Calculated properties

## polar orthorhombic Hf0.5Zr0.5O2(111) thin film (space group Pca2_1) with platinum (111) top and bottom electrodes shorted together, 6 cation planes thick, ordered alloy, fcc Pt strained to fit the film, abrupt single-domain model, polarization counted from cubic fluorite, polarized from bottom to top, with one O vacancy in the outermost layer at the top interface, one per 45 Å², neutral cell
RPBE on r²SCAN+rVV10 geometries results
remark: not checked against measurements; an electrode reconstructed
uncorrected energy cost of creating a vacancy, taking O2 at 0 K as the reference state: 2.10 eV

## Ga dangling bond (backed by three N) with added H near the interface of SiO2 on GaN(1-100), at a depth of 0.6 Å in the GaN from interface 1
HSE06 results
remark: one site in one model; a lower structure may be missing; not checked against measurements
energy gain on capture of a free H atom (positive if bound) without change of the charge state 0: 3.32 eV
H binding energy Eb (free-atom reference, positive if bound, EF at the GaN CBM): 3.32 eV

## gas-phase dissociative electron attachment e⁻ + Ga(allyl)Me → GaMe + allyl⁻
PBE0-D3(BJ)//ωB97X-D3(BJ) results
remark: not checked against measurements
0 K thermochemical threshold energy: 0.42 eV

## clean silver (111) surface, ordered monolayer of the thiol C8H18S (R-SH → RS* + ½ H2, R = octyl), packing density 3.97 molecules/nm², 2 per supercell
rev-vdW-DF2 results
remark: this kind of calculation missed its lab check; without the metal adatoms that real thiolates bind; such tilts were far too large
average inclination of the tails to the substrate normal: 49 deg